- Ir₃CoLa₂Si₄ (space group P4̄m2, #115): DFT-r2SCAN G 91.4 GPa, Young modulus 225 GPa, Poisson's ratio σ 0.23, mass density 9.79 g/cm3, bulk modulus of elasticity 138 GPa, elastic anisotropy index Aᵁ 0.35